Calculated properties

At the DFT-r2SCAN level, Hf4AsGaN2 (P-6m2) (on the lattice of Hf4AuGaN2) shows a N(E) within ~0.2 eV of EF of 0.348 states/eV per atom.

At the DFT-PBEsol level, the rubidium rhodium selenide RbRhSe2 (R-3m, rhombohedral) shows an average electron effective mass of 0.26 m_e.